First-principles data

Q: What does DFT-PBEsol give for rhombohedral NaTaN2 (R-3m, #166) (on the lattice of CuTaN2)?
A: The calculated lowest direct bandgap is 1.969 eV.

Task: estimate the DFT (LDA) result for rhombohedral B4C (R-3m).
Answer: enthalpy of formation -0.03 eV atom⁻¹
Experimentally, it has a formation enthalpy of -71 kJ/mol (298 K).

Task: estimate the r2SCAN0 result for cubic SnTiO3 (Pm-3m).
Answer: calculated lowest direct bandgap 3.007 eV

Task: estimate the DFT-PBE result for trigonal InAl2P2As (P3m1, #156) (+1.12% shear strain between [1-100] and [11-20]).
Answer: lowest zone-centre optic mode frequency (negative when imaginary) 54.75 1/cm